Calculated properties

According to r2SCAN+rVV10, Pm-3m Ti3AlC(100) on Fm-3m Co2MnSn(100) has a work per unit area to separate the interface into two free surfaces of 5.98 J m⁻², a minimum interfacial distance of 2.46 Å and a contact potential difference Φ(Ti3AlC) − Φ(Co2MnSn) of -0.585 eV. At the r2SCAN+rVV10 level, a Rb2TeCl6(111) [Fm-3m]/CdSe(10-10) [P63mc] stack shows a work per unit area to separate the interface into two free surfaces of 0.242 J m⁻², a minimum interfacial distance of 2.84 Å and a dipole-induced potential shift at the interface of -1.03 eV. According to r²SCAN, the Ge(110)–SrSi interface has a specific interfacial energy of 0.0763 J m⁻². At the r2SCAN+rVV10 level, a LaCrO3(001) [Pnma]/Si(110) [Fd-3m] stack shows a work per unit area to separate the interface into two free surfaces of 2.09 J m⁻², a minimum interfacial distance of 1.72 Å and a dipole-induced potential shift at the interface of -1.38 eV.